DFT results

tetragonal RbIn₄ (I4/mmm); r2SCAN; ΔHf: -0.2 eV/atom
trigonal DyFe₂Al (P3̄m1); r2SCAN; ΔHf: -0.2 eV/atom